{"formula": "α-Al2O3", "sg": "No. 167", "case": "defect pair of substitutional silicon on the aluminum site and substitutional gallium on the aluminum site, charge +1, C1 symmetry, atom: the defect's Si, with 6 O as neighbours", "xc": "r2SCAN meta-GGA", "on-site IFC along the stiffest principal axis (rest of the lattice fixed) [eV/Å²]": 29.6, "intermediate principal value of the onsite force-constant tensor Φii (all other atoms clamped) [eV/Å²]": 28.4, "lowest eigenvalue of the single-atom Hessian (all other atoms frozen) [eV/Å²]": 26.2}
{"formula": "3C-SiC", "case": "defect pair of substitutional oxygen on the carbon site and substitutional oxygen on the carbon site, 3C polytype, charge +2, Cs symmetry, atom: the defect's O with the shorter distance to its nearest Si, with 3 Si as neighbours", "xc": "r2SCAN meta-GGA", "on-site IFC along the stiffest principal axis (rest of the lattice fixed) [eV/Å²]": 18.2, "intermediate principal value of the onsite force-constant tensor Φii (all other atoms clamped) [eV/Å²]": 17.5, "lowest eigenvalue of the single-atom Hessian (all other atoms frozen) [eV/Å²]": 6.03}
{"formula": "zinc-blende GaAs", "sg": "F-43m", "case": "C on As's site next to Ga on As's site, charge -1, Cs symmetry, atom: the defect's C, with 4 Ga as neighbours", "xc": "r2SCAN meta-GGA", "remark": "the structure may be metastable in r2SCAN; a nearby empty level may soften the modes too much; may depend on the cell's size and k-points", "on-site IFC along the stiffest principal axis (rest of the lattice fixed) [eV/Å²]": 14.3, "intermediate principal value of the onsite force-constant tensor Φii (all other atoms clamped) [eV/Å²]": 13.2, "lowest eigenvalue of the single-atom Hessian (all other atoms frozen) [eV/Å²]": 12.9}
{"formula": "ZnO", "case": "defect pair of substitutional sulfur on the oxygen site and substitutional nitrogen on the oxygen site, charge -1, C1 symmetry, atom: the defect's N, with 4 Zn as neighbours", "xc": "r2SCAN meta-GGA", "on-site IFC along the stiffest principal axis (rest of the lattice fixed) [eV/Å²]": 20.3, "intermediate principal value of the onsite force-constant tensor Φii (all other atoms clamped) [eV/Å²]": 18.5, "lowest eigenvalue of the single-atom Hessian (all other atoms frozen) [eV/Å²]": 17.9}
{"formula": "Ge", "case": "defect pair of the fluorine interstitial and a substitutional silicon atom, at the measured lattice, charge +1, C1 symmetry, atom: the defect's F, with 1 Si and 1 Ge as neighbours", "xc": "r2SCAN meta-GGA", "on-site IFC along the stiffest principal axis (rest of the lattice fixed) [eV/Å²]": 20.7, "intermediate principal value of the onsite force-constant tensor Φii (all other atoms clamped) [eV/Å²]": 1.55, "lowest eigenvalue of the single-atom Hessian (all other atoms frozen) [eV/Å²]": 0.66}
{"formula": "β-Ga2O3", "sg": "C2/m", "case": "S on O's site next to interstitial O, charge 0, at a 3-fold site of O, Cs symmetry, atom: the defect's S, with 1 O and 3 Ga as neighbours", "xc": "r2SCAN meta-GGA", "on-site IFC along the stiffest principal axis (rest of the lattice fixed) [eV/Å²]": 42.9, "intermediate principal value of the onsite force-constant tensor Φii (all other atoms clamped) [eV/Å²]": 20.9, "lowest eigenvalue of the single-atom Hessian (all other atoms frozen) [eV/Å²]": 12.3}
{"formula": "InP", "case": "defect pair of the hydrogen interstitial and substitutional selenium on the phosphorus site, charge 0, C3v symmetry, atom: the defect's H, with 1 In as neighbours", "xc": "r2SCAN meta-GGA", "on-site IFC along the stiffest principal axis (rest of the lattice fixed) [eV/Å²]": 6.49, "intermediate principal value of the onsite force-constant tensor Φii (all other atoms clamped) [eV/Å²]": 1.79, "lowest eigenvalue of the single-atom Hessian (all other atoms frozen) [eV/Å²]": 1.77, "harmonic ZPE(H) − ZPE(D) [meV]": 49}
{"formula": "GaP", "case": "defect pair of substitutional silicon on the gallium site and substitutional cadmium on the gallium site, charge 0, Cs symmetry, atom: the defect's Si, with 4 P as neighbours", "xc": "r2SCAN meta-GGA", "on-site IFC along the stiffest principal axis (rest of the lattice fixed) [eV/Å²]": 15.5, "intermediate principal value of the onsite force-constant tensor Φii (all other atoms clamped) [eV/Å²]": 14.1, "lowest eigenvalue of the single-atom Hessian (all other atoms frozen) [eV/Å²]": 13.5}
{"formula": "AlN", "case": "defect pair of the hydrogen interstitial and substitutional magnesium on the aluminum site, charge 0, Cs symmetry, atom: the defect's H, with 1 N as neighbours", "xc": "r2SCAN meta-GGA", "on-site IFC along the stiffest principal axis (rest of the lattice fixed) [eV/Å²]": 36.6, "intermediate principal value of the onsite force-constant tensor Φii (all other atoms clamped) [eV/Å²]": 3.48, "lowest eigenvalue of the single-atom Hessian (all other atoms frozen) [eV/Å²]": 3.38, "harmonic ZPE(H) − ZPE(D) [meV]": 89}